| crystal | symmetry | case | functional | remark | result |
|---|---|---|---|---|---|
| ScCoGe | P-62m | (10-10) surface, 16.5 Å film | HSE12s | - | density of electronic states g(E) within roughly 0.2 eV on either side of the Fermi level 0.342 states/eV per atom |
| CdGa2SnO6 | C2/c | In substituting for Sn, 1 in 4 | r2SCAN | - | total spin moment ms of the cell 1 μB; max. atomic spin moment ms 0.254 μB |
| CaMnF6 | C2/m | (100) surface, 11.7 Å film | optPBE-vdW | - | max. atomic spin moment ms 2.661 μB |
| Tl2PtCl5Br | I4mm | - | LDA | doubtful | harmonic average of the effective mass of holes over crystal directions 1.424 mₑ |